Computed values

Compound  Symmetry  System  Method  Result
V4CrW  P2/m  -  mBEEF  density of states within about 0.4 eV of the Fermi level 1.171 states/eV per atom
Cu₂ZnGeTe₃Se  P1  -  PBEsol  density of states within about 0.4 eV of the Fermi level 0.140 states/eV per atom; highest zone-centre vibration of the computed cell 225.1 cm⁻¹; energy of mixing from Cu2ZnGeTe4 and Cu2ZnGeSe4 in the I-4 structure 9.213 meV/atom
Pt₄S₂Se₅Te  P3m1  +0.5% biaxial strain in the (0001) plane  LDA  density of states within about 0.4 eV of the Fermi level 0.293 states/eV per atom
SnZr₃STe₇  P3m1  -  r2SCAN  density of states within about 0.4 eV of the Fermi level 0.247 states/eV per atom
indium copper gallium oxide InCu₂Ga₃O₆  C2/m  -  LDA  density of states within about 0.4 eV of the Fermi level 0.096 states/eV per atom
hexagonal niobium diboride  -  -  PBEsol  density of states within about 0.4 eV of the Fermi level 0.336 states/eV per atom; Drude plasma energy (mean over directions) 8.534 eV; Drude plasma energy (in the basal plane) 8.431 eV; Drude plasma energy (along c) 8.736 eV; resistivity times mean free path, ρλ (mean over directions) 6.002 10⁻¹⁶ Ω m²; resistivity times mean free path, ρλ (in the basal plane) 6.047 10⁻¹⁶ Ω m²
hafnium vanadium boride HfV₃B₈  P6/mmm  -  LDA+SOC  density of states within about 0.4 eV of the Fermi level 0.356 states/eV per atom
Zr₃CuAu₂Ga₃Sn₃  P1̄  -2% biaxial strain in the (010) plane  r2SCAN  density of states within about 0.4 eV of the Fermi level 0.384 states/eV per atom; energy relative to the unstrained cell 7.623 meV/atom; mean in-plane stress, positive in tension -3.324 GPa
WTe₃Se₈  R3̄m  -  r²SCAN+SOC  density of states within about 0.4 eV of the Fermi level 0.349 states/eV per atom
Ta₅MoPt₂ intermetallic  P4̄m2  -  r2SCAN  density of states within about 0.4 eV of the Fermi level 0.917 states/eV per atom; shear modulus (Hill average) 106.3 GPa; Young's modulus (Hill average) 278.6 GPa; highest zone-centre vibration of the computed cell 249.0 cm⁻¹; energy of mixing from Mo3Pt and Ta3Pt in the Pm-3n structure -19.46 meV/atom; Poisson's ratio (Hill average) 0.311
hafnium aluminum nitride Hf₂AlN  C2/m  -  r²SCAN+SOC  density of states within about 0.4 eV of the Fermi level 0.339 states/eV per atom
zirconium aluminum gallium carbide Zr₆Al₂GaC₃  C2/m  -  optB88-vdW  density of states within about 0.4 eV of the Fermi level 0.411 states/eV per atom
HfZr₃Se₆Te₂  P3m1  -1.5% biaxial strain in the (0001) plane  rVV10  density of states within about 0.4 eV of the Fermi level 0.250 states/eV per atom; energy relative to the unstrained cell 4.499 meV/atom; mean in-plane stress, positive in tension -1.681 GPa
calcium lanthanum cadmium silicide CaLa₃Cd₄Si₄  C2/m  -  PBEsol  density of states within about 0.4 eV of the Fermi level 0.566 states/eV per atom; shear modulus (Hill average) 36.49 GPa; Young's modulus (Hill average) 92.02 GPa; highest zone-centre vibration of the computed cell 315.9 cm⁻¹; Poisson's ratio (Hill average) 0.261; longitudinal speed of sound in a polycrystal 4.361 km/s
Ca₂Mg₃Ga intermetallic  R3̄m  -  optB86b-vdW  density of states within about 0.4 eV of the Fermi level 0.622 states/eV per atom
Nb9Fe2Ru  C2/m  -  LDA (VWN)  density of states within about 0.4 eV of the Fermi level 0.837 states/eV per atom
Hf₂Ti₃VIn₂C₂  Fmmm  -  vdW-DF2  density of states within about 0.4 eV of the Fermi level 0.863 states/eV per atom
titanium molybdenum nitride TiMoN  P4/nmm  -  HSE06  density of states within about 0.4 eV of the Fermi level 0.411 states/eV per atom
mercury telluride (HgTe)  C222  -  r2SCAN  density of states within about 0.4 eV of the Fermi level 0.058 states/eV per atom
lead iron niobium oxide Pb₃FeNb₂O₉  P3̄m1  -  vdW-DF  density of states within about 0.4 eV of the Fermi level 0.194 states/eV per atom; spin polarisation near the Fermi level -91.62 %; largest spin moment on one atom 3.715 μB
cubic perovskite BaNbO₃  Pm3̄m  -  rSCAN  density of states within about 0.4 eV of the Fermi level 0.261 states/eV per atom
Ba2La2Te3S  Cm  -  PBEsol  density of states within about 0.4 eV of the Fermi level 0.486 states/eV per atom; shear modulus (Hill average) 25.56 GPa; Young's modulus (Hill average) 65.25 GPa; highest zone-centre vibration of the computed cell 197.9 cm⁻¹; energy of mixing from BaLaTe2 and BaLaS2 in the R-3m structure 26.83 meV/atom; Poisson's ratio (Hill average) 0.276
Ni₉CuAg₂ intermetallic  C2/m  -  r2SCAN  density of states within about 0.4 eV of the Fermi level 1.025 states/eV per atom; spin polarisation near the Fermi level -71.30 %; highest zone-centre vibration of the computed cell 279.6 cm⁻¹; largest spin moment on one atom 0.841 μB; energy of mixing from Ni3Cu and Ni3Ag in the R-3m structure 7.299 meV/atom
PtAl intermetallic  P4/nmm  -  r2SCAN  density of states within about 0.4 eV of the Fermi level 0.264 states/eV per atom